Calculated properties

With r2SCAN + SOC, we obtain for Hf2CoRh in P4/mmm a magnetic anisotropy constant K of 0.76 MJ/m³ and a MAE of 0.31 meV per magnetic atom. Calculations on the Mössbauer signal from 193Ir nuclei in MoMn4Ir in F-43m with DFT (r2SCAN) yield an electric quadrupole splitting at the iridium nucleus of -0.17 mm/s, a V_zz at the Ir nucleus of -1.10 ×10²¹ V/m² and an iridium electric field gradient (EFG) asymmetry parameter of 0.00. With r2SCAN+U, we obtain for RaNiOsO6 in P312 a V_zz at the Os nucleus of -3.61 ×10²¹ V/m², an osmium electric field gradient (EFG) asymmetry parameter of 0.02, a magnitude of e²qQ/h at the Os site of 75.1 MHz and a highest NQR transition frequency for Os of 37.5 MHz. With r2SCAN + SOC, we obtain for Ba2Ca2BiPO in I4mm (remark: The undoped crystal's own electrons and holes change the coefficient by 10 μV/K or more up to 10¹⁸ per cm³ at 300 K, up to 10¹⁹ at 600 K and up to 10¹⁹ at 900 K, and the second set's often at heavier doping and lower temperature too. Those values hang on the gap, and on giving electrons and holes the same relaxation time. r2SCAN usually makes a gap too narrow. HSE06 gives these bands a gap of 0.37 eV) an intrinsic a-axis thermopower at room temperature of -9 μV/K. Calculations on ScRuIr2B in P4/mmm with DFT (r2SCAN) yield an iridium electric field gradient (EFG) asymmetry parameter of 0.76, a magnitude of e²qQ/h at the Ir site of 311 MHz, a highest NQR transition frequency for Ir of 170 MHz, a V_zz at the B nucleus of 0.09 ×10²¹ V/m² and a magnitude of e²qQ/h at the B site of 0.087 MHz. With DFT (r2SCAN), we obtain for Ca3Pd4Ge4 in Immm a luminous transmittance T_lum for a 10 nm thin film of 40 %. Calculations on Gd replacing Ge in Ge8Se7S in P-1 (site 2i at 0.33 0.73 0.63, in the growth that favours it most) with r2SCAN+rVV10 with HSE06 band edges (remark: further charges may be stable) yield a defect formation energy at the valence band maximum (q = +1) of 0.66 eV and a defect formation energy at the valence band maximum (q = 0) of 2.06 eV. With DFT (r2SCAN), we obtain for Ca2Ir2B in Immm a magnitude of e²qQ/h at the Ir site of 607 MHz, a highest NQR transition frequency for Ir of 347 MHz and a boron electric field gradient (EFG) asymmetry parameter of 0.16. Calculations on a neutral vacant Sn site in Ag2MgSnS4 in P-42m (Sn-rich) with DFT (r2SCAN) yield a formation energy without structural relaxation of 6.11 eV. With r2SCAN + SOC, we obtain for CrNi2Cu in P4/mmm a local orbital moment on Cr for spin quantisation along the c axis of -0.007 μ_B and a Cr orbital magnetic moment (spin quantization axis along a) of 0.005 μ_B. With r2SCAN with hybrid band edges, we obtain for an amorphous Al0.7Ta0.3O1.54N0.17/4H-SiC stack (remark: a learned potential made the glass; this method failed a lab check: barrier for electrons) a conduction band discontinuity (insulator relative to the semiconductor) of 0.73 eV. With r2SCAN shifted to the HSE06 gap, we obtain for Na3MgIr2O6 in C2/m a real refractive index (589 nm) of 2.27.